{"compound": "Cu (fcc) sigma-3 (111)[1-10] symmetric tilt grain boundary containing Te", "system": "substituting for Cu 2.1 Å from the boundary plane, one solute atom per 0.66 nm²", "method": "r2SCAN", "remark": "this method missed its lab check", "segregation energy from a substitutional site in bulk Cu (negative if bound) [eV]": 0.02}